Calculated properties

Within PBEsol, the band of the bend of OH bonded to Hf and Si (one mode per cell) at the reacting site before the step O-H* + O-HfCl3* → (O)2HfCl2* + HCl (earlier: HfCl4 binds at O-H and loses Cl as HCl) on amorphous SiO2 with 4.1 OH per nm² (1.5 nm² cell) (remark: not checked against measurements; one small patch, and a learned potential made the glass; rough, from few k-points) is found to have a sum of the two in-plane components of the infrared intensity per cell of 92 km/mol.
Within r²SCAN+rVV10, the band of the Si-H stretch of SiH bonded to three Si (3 modes per cell) at the reacting site after the step SiH2Cl2(g) → SiHCl2* + H* (at two bonded surface atoms (bare Si and bare Si)) on otherwise H-saturated Si(110) surface (1.3 nm² cell) (remark: not checked against measurements; this method's intensities are noisy on Si and Ge, and weak ones by twofold or more; the product may have lower forms) is found to have a surface-normal component of the infrared intensity per cell of 18 km/mol.